Simulation summary

Bi3Fe2GaO9 [Cc] was studied in r2SCAN+U, with HSE06's ε∞, where its maximum longitudinal piezoelectric voltage coefficient equals 125.8 mV m/N, its highest piezoelectric coupling k² for thickness-longitudinal vibration equals 37.8 %, its max. thickness-shear k² equals 61.2 % and its maximum energy harvesting figure of merit e31,f²/ε equals 59.4 GPa. Within r2SCAN+U, with HSE06's ε∞, Na6Mg3CrSi2O12 [P1] is found to have a maximum longitudinal piezoelectric voltage coefficient of 191.8 mV m/N, a highest piezoelectric coupling k² for thickness-longitudinal vibration of 11.0 %, a max. thickness-shear k² of 20.2 % and a maximum energy harvesting figure of merit e31,f²/ε of 15.8 GPa. MgNiP2O7 [Cc] was studied in r2SCAN+U, with HSE06's ε∞, where its maximum longitudinal piezoelectric voltage coefficient equals 169.7 mV m/N. Within r2SCAN+U, with HSE06's ε∞, PbBiFeTiO6 [R3] is found to have a maximum longitudinal piezoelectric voltage coefficient of 114.7 mV m/N, a highest piezoelectric coupling k² for thickness-longitudinal vibration of 41.9 % and a max. thickness-shear k² of 92.5 %.